According to a search for hops corrected in HSE06 (with a learned potential, which alone relaxed some or all structures), trirutile magnesium tantalate (ion: O, by: vacancy, directions: 3) has an activation energy for oxygen migration in all three dimensions by the vacancy mechanism, calculated with HSE06 of 1.43 eV.

At the DFT (r2SCAN) level, CaInZn (Pnma, #62) shows a density of 5.16 g/cm3, a formation energy with respect to competing phases of -12 meV per atom, a cohesive energy of 2.45 eV atom⁻¹ and a N(EF) of 0.36 per eV per atom.